DFT results

DFT-LDA gives Ni2Ge (nickel germanide) in P63/mmc, No. 194 (at 6 GPa) an average DOS within approximately ±0.2 eV of the Fermi level of 0.574 states/eV per atom.

r2SCAN meta-GGA predicts that HgSbS2 in R-3m, No. 166 (in the AuSbS2 lattice) has an average DOS within approximately ±0.2 eV of the Fermi level of 0.418 states/eV per atom and a mean Fermi speed of 7.203 10⁵ m/s.